First-principles data

the gas-phase abstraction Ir(EtCp)(cod) + CH3 → Ir(cyclo[C(CH2CH2)CHCHCHCH])(cod) + CH4, cod: 1,5-cyclooctadiene; r2SCAN-D4//ωB97X-D3(BJ) (remark: the same calculation in ωB97M-V missed its lab check on transition metals' reaction enthalpies); enthalpy change from reactants to products at 298 K: -17.6 kJ/mol
gas-phase reaction Si(nPr)(OMe)3 + NH3 → Si(NH2)(OMe)3 + C3H8; ωB97M-V//PBE0-D3(BJ); reaction enthalpy change, ΔH$_{rxn}$ (298 K): -65.6 kJ/mol; ΔG (298 K, 1 bar): -71 kJ/mol; ΔG (500 K, 1 bar): -77 kJ/mol; ΔG (700 K, 1 bar): -84 kJ/mol
gas-phase reaction CdMe2 + HF → CdMeF + CH4; ωB97M-V//PBE0-D3(BJ) (remark: not checked against measurements); reaction enthalpy change, ΔH$_{rxn}$ (298 K): -86.1 kJ/mol; ΔG (298 K, 1 bar): -84 kJ/mol; ΔG (500 K, 1 bar): -83 kJ/mol; ΔG (700 K, 1 bar): -82 kJ/mol
gas-phase abstraction Ru(CH3)Cp(CO)2 + H → Ru(CH2)Cp(CO)2 + H2; r2SCAN-D4//ωB97X-D3(BJ) (remark: the same calculation in ωB97M-V missed its lab check on transition metals' reaction enthalpies); enthalpy change from reactants to products at 298 K: -31.8 kJ/mol
gas-phase reaction MoOI4 → MoOI3 + I; RPBE//PBE0-D3(BJ) (remark: not checked against measurements); molar enthalpy of reaction at 298 K: 70.1 kJ/mol
gas-phase reaction TiHBr3 → TiBr2 + HBr; CCSD(T)//PBE0-D3(BJ) (remark: not checked against measurements); reaction enthalpy change, ΔH$_{rxn}$ (298 K): 229.7 kJ/mol
gas-phase reaction TiCl3(O2CH) → TiHCl3 + CO2; CCSD(T)//PBE0-D3(BJ) (remark: not checked against measurements); reaction enthalpy change, ΔH$_{rxn}$ (298 K): 132.9 kJ/mol
gas-phase reaction Zn(OEt)2 → Zn(OH)(OEt) + C2H4; PBE0-D3(BJ) (remark: not checked against measurements); reaction enthalpy change, ΔH$_{rxn}$ (298 K): 62.8 kJ/mol; entropy of reaction, ΔS$_{rxn}$ (T = 298 K, P = 1 bar): 166 J/(mol K)
gas-phase reaction SiMe2(OMe)2 + H2O → SiMe(OH)(OMe)2 + CH4; CCSD(T)//PBE0-D3(BJ); reaction enthalpy change, ΔH$_{rxn}$ (298 K): -114.2 kJ/mol
gas-phase reaction Ti(iPr)4 → TiH(iPr)3 + propene; ωB97M-V//PBE0-D3(BJ) (remark: not checked against measurements); reaction enthalpy change, ΔH$_{rxn}$ (298 K): 113.3 kJ/mol; ΔG (298 K, 1 bar): 57 kJ/mol; ΔG (500 K, 1 bar): 18 kJ/mol; ΔG (700 K, 1 bar): -21 kJ/mol
gas-phase reaction TaO(OiPr)3 → Ta(O)H(OiPr)2 + Me2CO; CCSD(T)//PBE0-D3(BJ) (remark: not checked against measurements); reaction enthalpy change, ΔH$_{rxn}$ (298 K): 208.7 kJ/mol
gas-phase reaction Ni(CH2CHCH2)Cp → Ni(CH2CHCH2) + Cp; optB88-vdW//PBE0-D3(BJ) (remark: not checked against measurements); molar enthalpy of reaction at 298 K: 389.5 kJ/mol
gas-phase ligand exchange Ir(acac)(CO)2 + AlH(CH3)2 → IrH(CO)2 + Al(acac)(CH3)2, acac: acetylacetonate; PW6B95-D3(BJ)//ωB97X-D3(BJ) (remark: not checked against measurements); enthalpy change from reactants to products at 298 K: -78.1 kJ/mol
gas-phase reaction AlHI2 → AlI + HI; CCSD(T)//PBE0-D3(BJ) (remark: the same calculation in ωB97M-V missed its lab check); molar enthalpy of reaction at 298 K: 199.7 kJ/mol
gas-phase silylation reaction Ti(CH$_3$)Cl$_3$ + SiH$_4$ → Ti(SiH$_3$)Cl$_3$ + CH$_4$; ωB97M-V//ωB97X-D3(BJ) (remark: not checked against measurements); enthalpy change from reactants to products at 298 K: -1.2 kJ/mol; ΔG$_r$ at 1 bar and 100 °C: -1.0 kJ/mol; ΔG$_r$ at 1 bar and 200 °C: -0.2 kJ/mol; ΔG$_r$ at 1 bar and 300 °C: 0.9 kJ/mol; ΔG$_r$ at 1 bar and 400 °C: 2.1 kJ/mol
gas-phase reaction Al(CH3CH(CH2)CH3)2(CH3) → Al(CH3CH(CH2)CH3)(CH3)2 + CH3CHCH2; CCSD(T)//PBE0-D3(BJ) (remark: not checked against measurements); molar enthalpy of reaction at 298 K: 76.3 kJ/mol